Calculations on monoclinic lithium zinc germanate (Pc) with HSE06 yield a net magnetic moment μ of 0.00 μB per atom.

With r2SCAN, we obtain for B2 FeCo (Pm-3m) a maximum local magnetic moment of 3.09 μB, a magnetisation μ0M of 2.46 T, an absolute value of the spin polarization at EF of 18 % and a min(E_non-FM) − EFM of 339 meV per magnetic atom. Experimentally, it has an ordered moment of 3 μB (B2, for Fe, ordered alloy, approximate value, polarised neutron diffraction) and a saturation magnetisation of 2.433 T (wairauite).